| Crystal | Symmetry | Method | Electron effective mass [m_0] |
|---|---|---|---|
| ScTaO4 | I4_1md, No. 109 | r2SCAN+D3(BJ) | 0.94 |
| LuInNb2O8 | Cm, No. 8 | DFT (PBEsol) | 1.43 |